Calculated properties

r2SCAN-D4//ωB97X-D3(BJ) predicts that the gas-phase dissociative ionization e⁻ + Pt(CO)3(SMe2) → Pt(CO)2(SMe2)⁺ + CO + 2 e⁻ (remark: not checked against measurements) has a thermochemical threshold energy at 0 K of 8.32 eV. r2SCAN-D4//ωB97X-D3(BJ) gives the gas-phase dissociative electron attachment e⁻ + TeMe(NEt2) → Te(NEt2) + CH3⁻ (remark: not checked against measurements) a thermochemical threshold energy at 0 K of 1.92 eV. B2GP-PLYP-D3(BJ)//ωB97X-D3(BJ) gives the gas-phase dissociative ionization e⁻ + SbCl2(NiPr2) → SbCl2 + NiPr2⁺ (rearranged) + 2 e⁻ (remark: not checked against measurements) a thermochemical threshold energy at 0 K of 7.06 eV. B2GP-PLYP-D3(BJ)//ωB97X-D3(BJ) gives the gas-phase dissociative electron attachment e⁻ + SbH2(NHtBu) → SbH2⁻ + NHtBu (remark: not checked against measurements) a thermochemical threshold energy at 0 K of 1.10 eV. PBE0-D3(BJ)//ωB97X-D3(BJ) gives the gas-phase dissociative electron attachment e⁻ + Sc(SMe)3 → Sc(SMe)2 + SMe⁻ (remark: not checked against measurements) a thermochemical threshold energy at 0 K of 2.06 eV. PBE0-D3(BJ)//ωB97X-D3(BJ) gives the gas-phase dissociative ionization e⁻ + MnCp(CO)(NCMe) → MnCp(NCMe) + CO⁺ + 2 e⁻ (NCMe: acetonitrile) (remark: not checked against measurements; a ground state's spin is unsure) a thermochemical threshold energy at 0 K of 14.26 eV. B2GP-PLYP-D3(BJ)//ωB97X-D3(BJ) gives the gas-phase electron-impact dissociative ionization e + TaCl₄(NiPr₂) → TaCl₄⁺ + NiPr₂ + 2e (remark: not checked against measurements) a thermochemical threshold energy at 0 K of 10.60 eV. r2SCAN-D4//ωB97X-D3(BJ) predicts that the gas-phase ion-pair formation e⁻ + SeMe(OSiMe3) → Se(OSiMe3)⁻ + CH3⁺ + e⁻ (remark: not checked against measurements) has a thermochemical threshold energy at 0 K of 10.58 eV. B2GP-PLYP-D3(BJ)//ωB97X-D3(BJ) predicts that the gas-phase dissociative ionization e⁻ + SeMe(NHtBu) → Se(NHtBu)⁺ + CH3 + 2 e⁻ (remark: not checked against measurements) has a thermochemical threshold energy at 0 K of 9.83 eV. ωB97M-V//ωB97X-D3(BJ) gives the gas-phase dissociative electron attachment e⁻ + Pd(OH)(dmap) → Pd(dmap)⁻ (rearranged) + OH (dmap: 1-dimethylamino-2-propoxo) (remark: not checked against measurements) a thermochemical threshold energy at 0 K of 2.08 eV. CCSD(T)//ωB97X-D3(BJ) predicts that the gas-phase electron–WF₅(SH) collision process yielding the WF₄(SH)⁺ fragment ion, a neutral F atom and 2 free electrons (remark: not checked against measurements; some of this molecule's thresholds have a large triples correction) has a thermochemical threshold energy at 0 K of 13.01 eV. ωB97M-V//ωB97X-D3(BJ) predicts that the gas-phase ion-pair formation e⁻ + Se(OH)(OtBu) → Se(OH)⁻ + OtBu⁺ (rearranged) + e⁻ (remark: not checked against measurements) has a thermochemical threshold energy at 0 K of 6.58 eV. CCSD(T)//ωB97X-D3(BJ) gives the gas-phase ion-pair formation e⁻ + MnCpF → MnCp⁺ + F⁻ + e⁻ (remark: not checked against measurements) a thermochemical threshold energy at 0 K of 8.94 eV. ωB97M-V//ωB97X-D3(BJ) gives the gas-phase dissociative electron attachment e⁻ + ZrH(vinyl)3 → Zr(vinyl)3⁻ (rearranged) + H (remark: not checked against measurements; a ground state's spin is unsure) a thermochemical threshold energy at 0 K of 2.68 eV. ωB97M-V//ωB97X-D3(BJ) gives the gas-phase dissociative electron attachment e⁻ + TaCl4(Me-amd) → TaCl3(Me-amd)⁻ + Cl (Me-amd: N,N'-dimethylacetamidinato) (remark: not checked against measurements; a ground state's spin is unsure; spin-contaminated) a thermochemical threshold energy at 0 K of 2.67 eV. ωB97M-V//ωB97X-D3(BJ) gives the gas-phase dissociative ionization e⁻ + SiF2(NMe2) → SiF2 + NMe2⁺ (rearranged) + 2 e⁻ (remark: not checked against measurements) a thermochemical threshold energy at 0 K of 7.61 eV. ωB97M-V//ωB97X-D3(BJ) gives the gas-phase ion-pair formation e⁻ + Mo(CO)(PMe3) → Mo(PMe3)⁻ (as loosely held pieces) + CO⁺ + e⁻ (remark: not checked against measurements) a thermochemical threshold energy at 0 K of 15.17 eV. B2GP-PLYP-D3(BJ)//ωB97X-D3(BJ) gives the gas-phase dissociative ionization e⁻ + Ti(NMe2)3(SMe) → Ti(NMe2)2(SMe)⁺ (rearranged) + NMe2 + 2 e⁻ (remark: not checked against measurements) a thermochemical threshold energy at 0 K of 9.44 eV. PBE0-D3(BJ)//ωB97X-D3(BJ) gives the gas-phase dissociative electron attachment e⁻ + S(NHMe)(NEtMe) → S(NEtMe) + NHMe⁻ (remark: not checked against measurements) a thermochemical threshold energy at 0 K of 1.89 eV. B2GP-PLYP-D3(BJ)//ωB97X-D3(BJ) gives the electron-impact appearance of MoCl₅⁺ from gaseous MoCl₅(py), with neutral py and 2 e⁻ as co-products (py: pyridine) (remark: not checked against measurements) a thermochemical threshold energy at 0 K of 10.12 eV. CCSD(T)//ωB97X-D3(BJ) predicts that the gas-phase dissociative electron attachment e⁻ + NiCl2(NCMe) → NiCl2⁻ + MeCN (NCMe: acetonitrile) (remark: not checked against measurements) has a thermochemical threshold energy at 0 K of -2.07 eV. B2GP-PLYP-D3(BJ)//ωB97X-D3(BJ) gives the gas-phase ion-pair formation e⁻ + W(CO)4(PMe3) → W(CO)4⁻ + PMe3⁺ + e⁻ (remark: not checked against measurements) a thermochemical threshold energy at 0 K of 8.15 eV. PBE0-D3(BJ)//ωB97X-D3(BJ) gives the gas-phase dissociative electron attachment e⁻ + ScEt3 → ScEt2⁻ + C2H5 (remark: not checked against measurements) a thermochemical threshold energy at 0 K of 2.10 eV. B2GP-PLYP-D3(BJ)//ωB97X-D3(BJ) predicts that the gas-phase dissociative ionization e⁻ + YCp2(SH) → YCp(SH) + Cp⁺ + 2 e⁻ (remark: not checked against measurements) has a thermochemical threshold energy at 0 K of 12.99 eV. r2SCAN-D4//ωB97X-D3(BJ) gives the gas-phase dissociative ionization e⁻ + Sn(iPr)(NMe2)3 → Sn(iPr)(NMe2)2 + NMe2⁺ (rearranged) + 2 e⁻ (remark: not checked against measurements) a thermochemical threshold energy at 0 K of 8.05 eV. CCSD(T)//ωB97X-D3(BJ) predicts that the gas-phase dissociative ionization e⁻ + CHF2CF2CHF2 → CHF2CF2⁺ + CHF2 + 2 e⁻ (parent molecule: 1,1,2,2,3,3-hexafluoropropane) has a thermochemical threshold energy at 0 K of 12.91 eV. PBE0-D3(BJ)//ωB97X-D3(BJ) gives the gas-phase dissociative ionization e⁻ + LaEt2(NH2) → LaEt2⁺ + NH2 + 2 e⁻ (remark: not checked against measurements) a thermochemical threshold energy at 0 K of 8.57 eV. PBE0-D3(BJ)//ωB97X-D3(BJ) gives the gas-phase dissociative ionization e⁻ + Te(NH2)(NHtBu) → Te(NH2) + NHtBu⁺ (rearranged) + 2 e⁻ (remark: not checked against measurements) a thermochemical threshold energy at 0 K of 7.02 eV. PBE0-D3(BJ)//ωB97X-D3(BJ) gives the gas-phase dissociative ionization e⁻ + SeCl(NHtBu) → SeCl + NHtBu⁺ (rearranged) + 2 e⁻ (remark: not checked against measurements) a thermochemical threshold energy at 0 K of 7.46 eV. r2SCAN-D4//ωB97X-D3(BJ) gives the gas-phase ion-pair formation e⁻ + AlMe2(hmds) → AlMe(hmds)⁺ (rearranged) + CH3⁻ + e⁻ (hmds: bis(trimethylsilyl)amido) (remark: not checked against measurements) a thermochemical threshold energy at 0 K of 8.82 eV. CCSD(T)//ωB97X-D3(BJ) predicts that the gas-phase ion-pair formation e⁻ + CuCp(C2H4) → CuCp⁻ + C2H4⁺ + e⁻ (remark: not checked against measurements; a structure keeps a stray imaginary mode) has a thermochemical threshold energy at 0 K of 11.62 eV. PBE0-D3(BJ)//ωB97X-D3(BJ) predicts that the gas-phase ion-pair formation e⁻ + TeCl(OtBu) → Te(OtBu)⁺ + Cl⁻ + e⁻ (remark: not checked against measurements) has a thermochemical threshold energy at 0 K of 7.13 eV.